Computed values

When Cu2PdSiTe4 [I-42m] is calculated with r2SCAN+rVV10, the plasma energy ħω_p is 2.96 eV, the rms Fermi velocity ⟨v_F²⟩^(1/2) is 3.95 ×10⁵ m/s, the electrical resistivity times electron MFP is 25.0 ×10⁻¹⁶ Ω m², the minimum plasma frequency is 2.91 eV, the largest principal plasma frequency is 2.98 eV and the ρ0λ along the best axis is 24.9 ×10⁻¹⁶ Ω m².

When YRh2Sb2 [P4/nmm] is calculated with r2SCAN, the plasma energy ħω_p is 3.90 eV, the rms Fermi velocity ⟨v_F²⟩^(1/2) is 5.22 ×10⁵ m/s, the electrical resistivity times electron MFP is 17.7 ×10⁻¹⁶ Ω m², the minimum plasma frequency is 3.60 eV, the largest principal plasma frequency is 4.04 eV and the ρ0λ along the best axis is 16.3 ×10⁻¹⁶ Ω m².

We ran r2SCAN on DyCo12B6 [R-3m] and found that its plasma energy ħω_p is 2.76 eV, its rms Fermi velocity ⟨v_F²⟩^(1/2) is 2.20 ×10⁵ m/s, its electrical resistivity times electron MFP is 16.9 ×10⁻¹⁶ Ω m², its minimum plasma frequency is 2.45 eV, its largest principal plasma frequency is 2.91 eV and its ρ0λ along the best axis is 16.8 ×10⁻¹⁶ Ω m².

We ran r2SCAN on Rh5Cu2GaB2 [P4/mbm] and found that its plasma energy ħω_p is 4.24 eV, its rms Fermi velocity ⟨v_F²⟩^(1/2) is 4.13 ×10⁵ m/s, its electrical resistivity times electron MFP is 12.3 ×10⁻¹⁶ Ω m², its minimum plasma frequency is 2.90 eV, its largest principal plasma frequency is 6.08 eV and its ρ0λ along the best axis is 6.21 ×10⁻¹⁶ Ω m².

When IrPd3Pt4 [I4/mmm] is calculated with r2SCAN, the plasma energy ħω_p is 5.61 eV, the rms Fermi velocity ⟨v_F²⟩^(1/2) is 3.44 ×10⁵ m/s, the electrical resistivity times electron MFP is 6.43 ×10⁻¹⁶ Ω m², the minimum plasma frequency is 5.16 eV, the largest principal plasma frequency is 5.81 eV and the ρ0λ along the best axis is 6.11 ×10⁻¹⁶ Ω m².

We ran r2SCAN on Mn2Ni9As [P4/mmm] and found that its plasma energy ħω_p is 4.22 eV, its rms Fermi velocity ⟨v_F²⟩^(1/2) is 3.72 ×10⁵ m/s, its electrical resistivity times electron MFP is 12.5 ×10⁻¹⁶ Ω m², its minimum plasma frequency is 4.05 eV, its largest principal plasma frequency is 4.31 eV and its ρ0λ along the best axis is 11.7 ×10⁻¹⁶ Ω m².

When Ni4RhGa5 [P4/mmm] is calculated with r2SCAN, the plasma energy ħω_p is 5.76 eV, the rms Fermi velocity ⟨v_F²⟩^(1/2) is 6.38 ×10⁵ m/s, the electrical resistivity times electron MFP is 9.73 ×10⁻¹⁶ Ω m², the minimum plasma frequency is 5.22 eV, the largest principal plasma frequency is 6.01 eV and the ρ0λ along the best axis is 9.01 ×10⁻¹⁶ Ω m².

When Zr4Mn3Ir [P2/m] is calculated with r2SCAN, the plasma energy ħω_p is 2.19 eV, the rms Fermi velocity ⟨v_F²⟩^(1/2) is 2.14 ×10⁵ m/s, the electrical resistivity times electron MFP is 23.8 ×10⁻¹⁶ Ω m², the minimum plasma frequency is 1.76 eV, the largest principal plasma frequency is 2.56 eV and the ρ0λ along the best axis is 18.3 ×10⁻¹⁶ Ω m².

When Ti4FeN2 [Cmcm] is calculated with r2SCAN, the plasma energy ħω_p is 2.97 eV, the rms Fermi velocity ⟨v_F²⟩^(1/2) is 3.01 ×10⁵ m/s, the electrical resistivity times electron MFP is 17.7 ×10⁻¹⁶ Ω m², the minimum plasma frequency is 2.46 eV, the largest principal plasma frequency is 3.61 eV and the ρ0λ along the best axis is 12.3 ×10⁻¹⁶ Ω m².

When Ti6Sn2As [P-62m] is calculated with r2SCAN, the plasma energy ħω_p is 2.13 eV, the rms Fermi velocity ⟨v_F²⟩^(1/2) is 2.50 ×10⁵ m/s, the electrical resistivity times electron MFP is 29.5 ×10⁻¹⁶ Ω m², the minimum plasma frequency is 1.39 eV, the largest principal plasma frequency is 3.11 eV and the ρ0λ along the best axis is 14.2 ×10⁻¹⁶ Ω m².

We ran r2SCAN on Ca3WN3 [Cmcm] and found that its plasma energy ħω_p is 1.78 eV, its rms Fermi velocity ⟨v_F²⟩^(1/2) is 2.39 ×10⁵ m/s, its electrical resistivity times electron MFP is 42.1 ×10⁻¹⁶ Ω m², its minimum plasma frequency is 1.21 eV, its largest principal plasma frequency is 2.48 eV and its ρ0λ along the best axis is 25.2 ×10⁻¹⁶ Ω m².

When PuVCl6 [C2/m] is calculated with r2SCAN+U+rVV10, the plasma energy ħω_p is 0.41 eV, the rms Fermi velocity ⟨v_F²⟩^(1/2) is 0.62 ×10⁵ m/s, the electrical resistivity times electron MFP is 204 ×10⁻¹⁶ Ω m², the minimum plasma frequency is 0.08 eV, the largest principal plasma frequency is 0.60 eV and the ρ0λ along the best axis is 98.3 ×10⁻¹⁶ Ω m².

We ran r2SCAN on Fe3S4 [P-1] and found that its plasma energy ħω_p is 1.29 eV, its rms Fermi velocity ⟨v_F²⟩^(1/2) is 1.92 ×10⁵ m/s, its electrical resistivity times electron MFP is 65.0 ×10⁻¹⁶ Ω m², its minimum plasma frequency is 0.74 eV, its largest principal plasma frequency is 1.83 eV and its ρ0λ along the best axis is 40.4 ×10⁻¹⁶ Ω m².

When MoSb2Se [P2_1/c] is calculated with r2SCAN, the plasma energy ħω_p is 1.39 eV, the rms Fermi velocity ⟨v_F²⟩^(1/2) is 2.85 ×10⁵ m/s, the electrical resistivity times electron MFP is 81.8 ×10⁻¹⁶ Ω m², the minimum plasma frequency is 0.63 eV, the largest principal plasma frequency is 2.01 eV and the ρ0λ along the best axis is 41.1 ×10⁻¹⁶ Ω m².

When Cu2Zn [Cmmm] is calculated with r2SCAN, the plasma energy ħω_p is 8.88 eV, the rms Fermi velocity ⟨v_F²⟩^(1/2) is 11.8 ×10⁵ m/s, the electrical resistivity times electron MFP is 7.54 ×10⁻¹⁶ Ω m², the minimum plasma frequency is 8.41 eV, the largest principal plasma frequency is 9.22 eV and the ρ0λ along the best axis is 6.95 ×10⁻¹⁶ Ω m².

When FeNiRh4 [Pmmm] is calculated with r2SCAN, the plasma energy ħω_p is 2.90 eV, the rms Fermi velocity ⟨v_F²⟩^(1/2) is 1.91 ×10⁵ m/s, the electrical resistivity times electron MFP is 12.6 ×10⁻¹⁶ Ω m², the minimum plasma frequency is 2.39 eV, the largest principal plasma frequency is 3.30 eV and the ρ0λ along the best axis is 11.2 ×10⁻¹⁶ Ω m².

When In2CrS4 [Imma] is calculated with r2SCAN, the plasma energy ħω_p is 0.59 eV, the rms Fermi velocity ⟨v_F²⟩^(1/2) is 2.05 ×10⁵ m/s, the electrical resistivity times electron MFP is 334 ×10⁻¹⁶ Ω m², the minimum plasma frequency is 0.45 eV, the largest principal plasma frequency is 0.71 eV and the ρ0λ along the best axis is 219 ×10⁻¹⁶ Ω m².

When Li3Ag2NpS6 [C2/m] is calculated with r2SCAN, the plasma energy ħω_p is 1.23 eV, the rms Fermi velocity ⟨v_F²⟩^(1/2) is 2.19 ×10⁵ m/s, the electrical resistivity times electron MFP is 79.2 ×10⁻¹⁶ Ω m², the minimum plasma frequency is 0.52 eV, the largest principal plasma frequency is 1.87 eV and the ρ0λ along the best axis is 39.7 ×10⁻¹⁶ Ω m².

When Ca2Ir2Sn2B [C2/m] is calculated with r2SCAN, the plasma energy ħω_p is 3.29 eV, the rms Fermi velocity ⟨v_F²⟩^(1/2) is 5.33 ×10⁵ m/s, the electrical resistivity times electron MFP is 27.9 ×10⁻¹⁶ Ω m², the minimum plasma frequency is 1.83 eV, the largest principal plasma frequency is 4.08 eV and the ρ0λ along the best axis is 18.3 ×10⁻¹⁶ Ω m².

We ran r2SCAN on RhPt3Sb4 [P2/m] and found that its plasma energy ħω_p is 5.64 eV, its rms Fermi velocity ⟨v_F²⟩^(1/2) is 7.46 ×10⁵ m/s, its electrical resistivity times electron MFP is 12.5 ×10⁻¹⁶ Ω m², its minimum plasma frequency is 5.34 eV, its largest principal plasma frequency is 5.90 eV and its ρ0λ along the best axis is 11.4 ×10⁻¹⁶ Ω m².

We ran r2SCAN on Sr2Zn2Al [C2/m] and found that its plasma energy ħω_p is 3.18 eV, its rms Fermi velocity ⟨v_F²⟩^(1/2) is 4.37 ×10⁵ m/s, its electrical resistivity times electron MFP is 22.5 ×10⁻¹⁶ Ω m², its minimum plasma frequency is 2.12 eV, its largest principal plasma frequency is 3.98 eV and its ρ0λ along the best axis is 14.7 ×10⁻¹⁶ Ω m².

When Ba3MgIn3 [C2/m] is calculated with r2SCAN, the plasma energy ħω_p is 1.85 eV, the rms Fermi velocity ⟨v_F²⟩^(1/2) is 2.29 ×10⁵ m/s, the electrical resistivity times electron MFP is 36.5 ×10⁻¹⁶ Ω m², the minimum plasma frequency is 1.59 eV, the largest principal plasma frequency is 2.24 eV and the ρ0λ along the best axis is 24.7 ×10⁻¹⁶ Ω m².

We ran r2SCAN on Y3MgAg3In2 [Amm2] and found that its plasma energy ħω_p is 3.67 eV, its rms Fermi velocity ⟨v_F²⟩^(1/2) is 4.34 ×10⁵ m/s, its electrical resistivity times electron MFP is 17.4 ×10⁻¹⁶ Ω m², its minimum plasma frequency is 2.73 eV, its largest principal plasma frequency is 5.05 eV and its ρ0λ along the best axis is 9.74 ×10⁻¹⁶ Ω m².

We ran r2SCAN on MgPdCuAu [F-43m] and found that its plasma energy ħω_p is 7.88 eV, its rms Fermi velocity ⟨v_F²⟩^(1/2) is 10.5 ×10⁵ m/s and its electrical resistivity times electron MFP is 8.39 ×10⁻¹⁶ Ω m².